Calculated properties

When FeNi24Ga7 (space group Pm-3m) is calculated with DFT-r2SCAN, the ρ is 9.17 g/cm³, the energy relative to competing phases is 1 meV per atom, the crystal binding energy relative to isolated atoms is 4.52 eV per atom and the Fermi-level density of states is 0.49 per eV per atom.
We ran DFT-r2SCAN on ordered Ta0.5Nb0.5C (space group I4_1/amd) and found that its ρ is 11.06 g/cm³, its energy relative to competing phases is 22 meV per atom, its crystal binding energy relative to isolated atoms is 8.07 eV per atom and its Fermi-level density of states is 0.32 per eV per atom.
We ran DFT-r2SCAN on ScCu4Ag (space group F-43m) and found that its ρ is 8.13 g/cm³, its energy relative to competing phases is -44 meV per atom, its crystal binding energy relative to isolated atoms is 3.95 eV per atom and its Fermi-level density of states is 0.59 per eV per atom.
When Ti3V3C5 (space group Cm) is calculated with DFT-r2SCAN, the ρ is 5.19 g/cm³, the energy relative to competing phases is 1 meV per atom, the crystal binding energy relative to isolated atoms is 6.84 eV per atom and the Fermi-level density of states is 0.45 per eV per atom.
When La4PdCu2Si3HCl (space group R3m) is calculated with DFT-PBEsol, the ρ is 6.23 g/cm³, the energy relative to competing phases is 4 meV per atom and the Fermi-level density of states is 0.46 per eV per atom.
When NbPd (space group Pnma) is calculated with DFT-r2SCAN, the ρ is 10.06 g/cm³, the energy relative to competing phases is 171 meV per atom, the crystal binding energy relative to isolated atoms is 5.43 eV per atom and the Fermi-level density of states is 0.71 per eV per atom.
When CaHf2N3 (space group Fddd) is calculated with DFT-r2SCAN, the ρ is 9.86 g/cm³, the energy relative to competing phases is 17 meV per atom, the crystal binding energy relative to isolated atoms is 6.71 eV per atom and the Fermi-level density of states is 0.18 per eV per atom.
When LaAg3Se3 (space group R-3) is calculated with r2SCAN+rVV10, the ρ is 6.75 g/cm³, the energy relative to competing phases is 34 meV per atom and the crystal binding energy relative to isolated atoms is 4.02 eV per atom.
We ran DFT-r2SCAN on NaRhSi (space group P4/nmm) and found that its ρ is 4.64 g/cm³, its crystal binding energy relative to isolated atoms is 4.13 eV per atom and its Fermi-level density of states is 0.342 per eV per atom.
When PtCu2Au5 (space group P4/mmm) is calculated with DFT-r2SCAN, the ρ is 17.17 g/cm³, the energy relative to competing phases is 27 meV per atom, the crystal binding energy relative to isolated atoms is 3.86 eV per atom and the Fermi-level density of states is 0.23 per eV per atom.
We ran r2SCAN+rVV10 on CaSnTe2 (space group P4/nmm) and found that its ρ is 5.38 g/cm³, its energy relative to competing phases is 11 meV per atom and its crystal binding energy relative to isolated atoms is 3.75 eV per atom.
We ran DFT-r2SCAN on TaCo4Ga3 (space group Pmmn) and found that its ρ is 10.55 g/cm³, its energy relative to competing phases is 29 meV per atom, its crystal binding energy relative to isolated atoms is 4.67 eV per atom and its Fermi-level density of states is 0.32 per eV per atom.
When WCoIr2 (space group Cmcm) is calculated with DFT-r2SCAN, the ρ is 19.03 g/cm³, the energy relative to competing phases is 25 meV per atom, the crystal binding energy relative to isolated atoms is 6.99 eV per atom and the Fermi-level density of states is 0.49 per eV per atom.
We ran DFT-r2SCAN on OsGa2 (space group I4/mmm) and found that its ρ is 12.97 g/cm³, its crystal binding energy relative to isolated atoms is 4.77 eV per atom and its Fermi-level density of states is 0.014 per eV per atom.
We ran DFT-r2SCAN on Sc6V21C26 (space group Fm-3m) and found that its ρ is 5.36 g/cm³, its energy relative to competing phases is 99 meV per atom, its crystal binding energy relative to isolated atoms is 6.58 eV per atom and its Fermi-level density of states is 0.43 per eV per atom.
We ran r2SCAN+rVV10 on Mn4GaSe4S4 (space group F-43m) and found that its ρ is 4.77 g/cm³, its energy relative to competing phases is 27 meV per atom, its crystal binding energy relative to isolated atoms is 3.87 eV per atom and its Fermi-level density of states is 0.28 per eV per atom.
We ran r2SCAN+rVV10 on Ag6BiO8(CO3) (space group R3m) and found that its ρ is 7.02 g/cm³, its energy relative to competing phases is 31 meV per atom, its crystal binding energy relative to isolated atoms is 3.72 eV per atom and its Fermi-level density of states is 0.50 per eV per atom.
When MgBeF4 (space group Ia-3d) is calculated with DFT-r2SCAN, the ρ is 3.17 g/cm³, the energy relative to competing phases is 153 meV per atom and the crystal binding energy relative to isolated atoms is 5.02 eV per atom.
When Ag3Ge5P6 (space group I-43m) is calculated with DFT-r2SCAN, the ρ is 5.21 g/cm³, the energy relative to competing phases is -13 meV per atom and the crystal binding energy relative to isolated atoms is 3.50 eV per atom.
We ran DFT-r2SCAN on Hf5Sn3 (space group P63/mcm) and found that its ρ is 11.87 g/cm³, its energy relative to competing phases is -24 meV per atom and its Fermi-level density of states is 0.45 per eV per atom.
We ran DFT-r2SCAN on HfTa3Co2 (space group Fmm2) and found that its ρ is 14.73 g/cm³, its energy relative to competing phases is 69 meV per atom and its crystal binding energy relative to isolated atoms is 6.77 eV per atom.
We ran DFT-r2SCAN on GdSn3V7WO28 (space group P1) and found that its ρ is 3.53 g/cm³, its energy relative to competing phases is 35 meV per atom and its crystal binding energy relative to isolated atoms is 5.76 eV per atom.
When Bi2HfS5 (space group Pnma) is calculated with r2SCAN+rVV10, the ρ is 7.26 g/cm³ and the crystal binding energy relative to isolated atoms is 4.33 eV per atom.
We ran DFT-r2SCAN on Hf2Si3As (space group Cmcm) and found that its ρ is 8.43 g/cm³, its energy relative to competing phases is 5 meV per atom, its crystal binding energy relative to isolated atoms is 5.60 eV per atom and its Fermi-level density of states is 0.20 per eV per atom.
When KNiVS4 (space group P4_2/mnm) is calculated with r2SCAN+rVV10, the ρ is 2.72 g/cm³, the energy relative to competing phases is 43 meV per atom and the crystal binding energy relative to isolated atoms is 4.27 eV per atom.
When sodium tetrathiotantalate (Na3TaS4) (space group P-42_1c) is calculated with DFT-r2SCAN, the ρ is 3.39 g/cm³, the energy relative to competing phases is 23 meV per atom and the crystal binding energy relative to isolated atoms is 4.21 eV per atom.
We ran DFT-r2SCAN on CsCuMoS4 (space group I-4) and found that its ρ is 3.67 g/cm³, its energy relative to competing phases is -14 meV per atom and its crystal binding energy relative to isolated atoms is 4.05 eV per atom.
We ran DFT-r2SCAN on CsBa2Ta2O6(BO3) (space group Pmc2_1) and found that its ρ is 6.44 g/cm³ and its crystal binding energy relative to isolated atoms is 6.50 eV per atom.
When PKU-5 (Al4B6O15) is calculated with DFT-r2SCAN, the ρ is 2.80 g/cm³, the energy relative to competing phases is -6 meV per atom and the crystal binding energy relative to isolated atoms is 6.65 eV per atom.
When Na2BaBi3TcO13 (space group P-3) is calculated with vdW-DF-cx, the ρ is 5.74 g/cm³ and the energy relative to competing phases is 19 meV per atom.
We ran DFT-r2SCAN on Ti9Cd2Tl2Al2C5 (space group R3m) and found that its ρ is 6.55 g/cm³, its energy relative to competing phases is 36 meV per atom, its crystal binding energy relative to isolated atoms is 5.35 eV per atom and its Fermi-level density of states is 0.38 per eV per atom.
When Cs3Ta2As4O12Cl (space group P-1) is calculated with DFT-r2SCAN, the ρ is 4.86 g/cm³, the energy relative to competing phases is 6 meV per atom and the crystal binding energy relative to isolated atoms is 5.05 eV per atom.